{"formula": "amorphous Ge45Sb17Se28Te10", "xc": "r2SCAN+rVV10", "remark": "a learned potential made the glass", "specific heat capacity in the harmonic approximation at 100 K [J/(g K)]": 0.205, "specific heat capacity in the harmonic approximation at 150 K [J/(g K)]": 0.240, "specific heat capacity in the harmonic approximation at 200 K [J/(g K)]": 0.257, "specific heat capacity in the harmonic approximation at 250 K [J/(g K)]": 0.265, "specific heat capacity in the harmonic approximation at 300 K [J/(g K)]": 0.270, "specific heat capacity in the harmonic approximation at 400 K [J/(g K)]": 0.276}